Computed values

rhombohedral Ra2SbI (space group R-3m) | r2SCAN+rVV10 | enthalpy of formation: -1.56 eV/atom
tetragonal FeTi5Sb2 (space group I4/mcm) | DFT-r2SCAN | C11: 232 GPa | C12: 86.5 GPa | C13: 68.0 GPa | C33: 200 GPa | C44: 40.2 GPa | C66: 91.2 GPa
orthorhombic Al3Ni5 (space group Pbam) | DFT-r2SCAN | mean Bader atomic volume of nickel: 14.9 Å³ | mean Bader atomic volume of aluminum: 5.4 Å³
titanite-type MnSi2O5 | r2SCAN+U | mean Bader atomic volume of manganese: 10.3 Å³ | mean Bader atomic volume of silicon: 2.6 Å³ | mean Bader atomic volume of oxygen: 12.4 Å³
tetragonal SnInAu (space group P42/mmc) | DFT-r2SCAN | spectral reflectance R(λ) at 450 nm: 69 % | spectral reflectance R(λ) at 550 nm: 76 % | spectral reflectance R(λ) at 633 nm: 74 % | spectral reflectance R(λ) at 650 nm: 74 %
monoclinic Rb2Po5 (space group C2/m) | DFT-HSE06 | theoretical energy band gap: 0.00 eV
tetragonal Pt3Fe2W (space group P4/mmm) | DFT-r2SCAN | absolute local spin moment on Fe including SOC: 3.29 μ_B
Sr2MgIn2 (space group C2/m) | DFT-r2SCAN | avg. Bader charge (Sr): 1.31 e | avg. Bader charge (Mg): 1.13 e | avg. Bader charge (In): -1.87 e
orthorhombic Nb6LiCl19 (space group Pmma) | r2SCAN+rVV10 | shortest Nb–Cl distance: 2.39 Å | shortest Li–Cl distance: 2.49 Å
ThIr5 (space group P6/mmm) | DFT-r2SCAN | N_6d(E_F) of Th in states/(eV·Th atom): 0.37 | N_5f(E_F) of Th in states/(eV·Th atom): 0.25 | N_5d(E_F) of Ir in states/(eV·Ir atom): 0.96
orthorhombic HfCa2O4 (space group Pbca) | DFT-r2SCAN | splitting of the top two valence bands: 0.00 eV
monoclinic NdP5 (space group P21/m) | r2SCAN shifted to the HSE06 gap | refractive index n (λ → ∞): 3.25 | ε_∞: 10.6 | RI at 589 nm: 3.69 | zero-frequency electronic birefringence Δn(0): 0.160 | refractive-index anisotropy at 589 nm: 0.355 | direct optical absorption onset E_onset at 1 μm⁻¹: 1.45 eV